Simulation summary

Crystal; Symmetry; System; Functional; Remark; Result; experiment
CuBiCl4; C2/m; -; PBE+D3(BJ); -; "lattice parameter a 11.92 Å; b-axis lattice constant 3.833 Å; unit-cell edge length c 6.705 Å; mass per unit volume 4.524 g cm⁻³; mean distance to the closest neighbouring atom 2.625 Å; interaxial angle β in the conventional cell 96.78 °"; -
Sr2ZrHfO6; #99; -; MACE-MPA-0 (machine-learned potential); -; average volume per atom 14.6 Å³ per atom; -
PdAg3; #187; -; CHGNet 0.3.0 (machine-learned potential); -; compression modulus 99 GPa; -
Co2Pt2PbGe; #187; -; MACE-MPA-0 (machine-learned potential); -; ΔEf 0.17 eV per atom; -
FePt2Ni3; P4/mmm; -2% biaxial strain in the (001) plane; PET-OMat-S (machine-learned potential); -; average volume per atom 12.5 Å³ per atom; -
Ca2SnGeF8; #99; under 1 GPa; HSE06; -; calculated energy gap 4.72 eV; -
Pt3Pd2Ni2; R3m; -; MACE-MPA-0 (machine-learned potential); -; "shear modulus (VRH average) 64.32 GPa; VRH-averaged elastic modulus E 174.8 GPa; single-crystal elastic constant C11 317.6 GPa; single-crystal elastic constant C12 159.1 GPa; single-crystal elastic constant C13 144.9 GPa; single-crystal elastic constant C33 317.7 GPa"; -
thortveitite-type Mg2As2O7; C2/m; +3% biaxial strain in the (010) plane; PBE; -; softest optical mode frequency at q = 0 (negative if unstable) -92.87 cm-1; -
alpha-Si3N4; #159; uniaxially strained by +1% along [1-100]; PBEsol; -; "elastic strain energy 1.029 meV/atom; axial stress under uniaxial loading (tensile positive) 3.286 GPa"; -
tetragonal AgTaO3; -; in the NaTaO3 lattice; PBE; -; "mean distance to the closest neighbouring atom 2.105 Å; mean distance d_avg of the 12 nearest atoms from the Ag site 2.798 Å"; -
WS2; -; two-dimensional crystal, uniaxial strain of +3% parallel to the shortest primitive vector; WC; -; EA 4.05 eV; -
Ge5Si9; #160; -3% equibiaxial strain in (10-10); Tersoff (force field); -; "elastic strain energy 22.98 meV/atom; mean biaxial stress (tension positive) -6.060 GPa"; -
osbornite (TiN); -; -; WC; -; compression modulus 300 GPa; bulk modulus = 318 GPa (rock-salt)
AlGaMgSe4; #160; -; MACE-MPA-0 (machine-learned potential); -; compression modulus 39 GPa; -
Sn4SSeTe2; P2/m; -3% biaxial strain in the (001) plane; PET-OMAD-S (machine-learned potential); -; "elastic strain energy 7.325 meV/atom; mean biaxial stress (tension positive) -1.442 GPa"; -
1T-PtTe2; -; -; optB88-vdW; doubtful: it relaxed to a cell whose proportions differ from the given one's by over 8%; "electronic density of states near the Fermi level (within about 0.2 eV) 0.425 states/eV per atom; ⟨vF⟩ 5.066 10⁵ m/s"; -